Calculated properties

compound  system  method  remark  result
NiSi(010) slab with one Ge atom substituted at the Ni site 3.3 Å below its Ni/Si-terminated surface  axes b < a < c  BEEF-vdW on rescaled rev-vdW-DF2 geometries  the same calculation in rev-vdW-DF2 missed its lab check on pure metals  substitution energy (Ge taken from solid Ge, Ni returned to ferromagnetic solid Ni) 3.00 eV; segregation energy (from the like site 5.0 Å deep, negative if this site is favored) -0.10 eV
Sn on Hf's site in amorphous Hf41Si11N48  mean over sites  r2SCAN meta-GGA  not checked against measurements; a learned potential made the glass  substitution energy (against bulk Sn and bulk Hf) 4.28 eV
Au substituted at the Ta position in non-crystalline Ta39Al14N47  mean over sites  PBEsol on r²SCAN geometries  not checked against measurements; a learned potential made the glass  substitution energy (against bulk Au and bulk Ta) 2.69 eV
Ir replacing one Rh atom at a depth of 3.3 Å in Si-terminated RhSi(011) (MnP structure)  axes b < a < c  BEEF-vdW on rescaled rev-vdW-DF2 geometries  the same calculation in rev-vdW-DF2 missed its lab check on pure metals  substitution energy (Ir taken from solid Ir, Rh returned to solid Rh) 0.22 eV
Cu at one outermost-plane N site of the N-terminated ε-TaN(10-11) slab  Cu relaxes off the site  r²SCAN+rVV10 on rescaled rev-vdW-DF2 geometries  the same calculation in rev-vdW-DF2 missed its lab check on pure metals; metastable, as the impurity lies lower away from the site  substitution energy (Cu taken from solid Cu, N returned to gaseous NH3 minus 3/2 H2) 2.75 eV; segregation energy (from the like site 4.8 Å deep, negative if this site is favored) -4.24 eV
substitutional As at a top-layer Al site of the Al-terminated NiAl(100) surface  -  rev-vdW-DF2  this method missed its lab check on pure metals; the clean slab may be magnetic; metastable, as the impurity lies lower away from the site  substitution energy (As taken from gaseous AsH3 minus 3/2 H2, Al returned to solid Al) -0.88 eV
C49-TiSi2(021), Si-terminated, with one Si at 5.4 Å depth replaced by Br  axes a < c < b  BEEF-vdW on rescaled rev-vdW-DF2 geometries  the same calculation in rev-vdW-DF2 missed its lab check on pure metals; the real surface would probably be partly covered by its own adatoms  substitution energy (Br taken from gaseous HBr minus ½ H2, Si returned to solid Si) 3.21 eV
substitutional Sn on the Si site 4.5 Å below the Mo/Si-terminated (110) surface of tetragonal MoSi2  -  r²SCAN+rVV10 on rescaled rev-vdW-DF2 geometries  the same calculation in rev-vdW-DF2 missed its lab check on pure metals  substitution energy (Sn taken from solid α-Sn, Si returned to solid Si) 2.09 eV